When Na2CdSiSe4 (I-4, #82) is calculated with OFR2 (remark: doubtful: it includes the strain energy of another functional's geometry), the E_f is -0.82 eV/atom.